rev-vdW-DF2 run on Nb5WC2N4 (Imm2), Ti substituting for Nb (site 1 of 3), 1 in 10 (remark: doubtful: it includes the strain energy of another functional's geometry) finished: substitution energy = -0.3 eV
PBEsol run on chalcopyrite AISe (I-42d), substitutional Na impurity at the In site (Na_In), site fraction 1/8 finished: substitution energy = 0.9 eV
r2SCAN run on Mg-Ni-Cu compound MgNi2Cu3 (P6/mmm), substitutional Li impurity at the Mg site (Li_Mg), site fraction 1/6 finished: substitution energy = 0.8 eV
LDA run on Ti-W compound TiW2 (Fd-3m), substitutional Zr impurity at the Ti site (Zr_Ti), site fraction 1/8 (remark: doubtful: it includes the strain energy of another functional's geometry) finished: substitution energy = -0.5 eV
PET-OMAD-S (machine-learned potential) run on ScZrSnC (scandium zirconium tin carbide) (P-3m1), substitutional Lu impurity at the Sc site (Lu_Sc), site fraction 1/8 finished: substitution energy = 0.4 eV
r2SCAN run on indium orthovanadate-V, substitutional Te impurity at the In site (Te_In), site fraction 1/4 finished: substitution energy = 2.7 eV
HSE06 run on Mg2Ir5AlB2 (magnesium iridium aluminum boride) (P4/mbm), substitutional Pt impurity at the Ir site (Pt_Ir) (4-fold site), site fraction 1/20 (remark: doubtful: it includes the strain energy of another functional's geometry) finished: substitution energy = -0.1 eV
PET-OMat-S (machine-learned potential) run on Ir-Au-Zn compound Ir2AuZn4 (Cmmm), substitutional Cd impurity at the Zn site (Cd_Zn) (11-fold site), site fraction 1/16 finished: substitution energy = 0.6 eV
MACE-MPA-0 (machine-learned potential) run on Pd2Si (P31m), Ca substituting for Pd (4-fold site), 1 in 18 finished: substitution energy = 1.5 eV
HSE06+D3(BJ) run on Hf2S4Se2Zr (P1), substitutional Ti impurity at the Zr site (Ti_Zr), site fraction 1/4 finished: substitution energy = 1.0 eV
HSE06 run on AsIn4N2P (P3m1), substitutional Si impurity at the P site (Si_P), site fraction 1/4 finished: substitution energy = 1.8 eV
HSE06 run on Cr3Si-type GeV3, substitutional Ca impurity at the vanadium site (Ca_V), site fraction 1/24 finished: substitution energy = 3.7 eV